## ordered Hf0.5Zr0.5O2 in No. 65, Cu_Zr center
r2SCAN with HSE06 band edges results
remark: a further charge may be stable; a charge may not be stable; the carriers may be the host's own; this method missed its lab check
highest stable defect charge state: 3 e

## MgZn7Se8 in F-43m, Sb on Zn's site, an ordered alloy, on the 4b site with 4 Se neighbours at a mean 2.47 Å
r2SCAN with HSE06 band edges results
highest stable defect charge state: 2 e

## ordered ZnSe0.25S0.75 in No. 215, Ca_Zn center, an ordered alloy
DD-RSH-CAM results
remark: a charge may not be stable; a further charge may be stable
highest stable defect charge state: 2 e
minimum stable charge q_min: 0.00 e

## cubic cadmium telluride, Ti_Cd center
DD-RSH-CAM results
remark: this method missed its lab check
highest stable defect charge state: 1 e
minimum stable charge q_min: 0.00 e

## ordered In0.25Al0.75P in No. 215, Mg_In center, an ordered alloy
HSE06 results
remark: not checked against measurements
highest stable defect charge state: 0.00 e
minimum stable charge q_min: -1 e

## β-silicon nitride, Ta_Si center
r2SCAN with HSE06 band edges results
remark: this method missed its lab check
highest stable defect charge state: 1 e

## Al7BN8 in No. 8, Cr_B center, an ordered alloy
r2SCAN with HSE06 band edges results
remark: a charge may not be stable; this method missed its lab check
highest stable defect charge state: 3 e

## HfSiO4 in I41/amd, interstitial Pd
HSE06 results
remark: a lower state may be missing; a further charge may be stable; this method missed its lab check
highest stable defect charge state: 4 e